Simulation summary

Al₂InNP₂ (I-4m2); r2SCAN meta-GGA; lattice constant a 3.732 Å; lattice constant c 15.36 Å
Mg₂NSc₆ (Fm-3m), neutral Mg antisite on the Sc site, 36-atom supercell, referenced to the pure elements; r2SCAN meta-GGA; defect formation energy 0.50 eV